Simulation summary

We ran HSE06 hybrid DFT on the (Ta_Zr + N_O) complex in monoclinic ZrO2 (charge -1, spin 1/2, on the O site with 4 Zr at a mean 2.21 Å, about C1 symmetry, nucleus: Zr with 6 O at 2.08 to 2.29 Å and 1 N at 2.12 Å, 3.93 Å from the atom with the most spin) (remark: not checked against measurements; the sign means little, as η is near 1) and found that its quadrupole coupling eQVzz/h of ⁹¹Zr is 30.4 MHz and its field-gradient asymmetry η is 0.99.